DFT results

P2-type NaCoO₂, Zn-for-Co substitution (Zn_{Co}), 1-in-8 replacement
functional: DFT-PBE
remark: doubtful
total magnetic moment per cell: 0.958 μ_B

NaSi2N3 (Cmc21), Cd substituting for Na, 25% Cd
functional: DFT-r2SCAN
remark: doubtful
total magnetic moment per cell: 0.499 μ_B
maximum local spin moment: 0.164 μ_B